First-principles data

[GW (G0W0@PBE)] cubic SrTiO₃, -3.6% (110) biaxial strain: calculated direct band gap = 3.377 eV; vs measured: unstrained SrTiO3 (cubic perovskite, Pm-3m): smallest direct gap 3.75 eV (Γ-Γ)
[rSCAN] SnGeSeTe, isolated sheet, uniaxially strained by +1.6% along a shortest lattice vector (remark: doubtful): electron affinity = 3.26 eV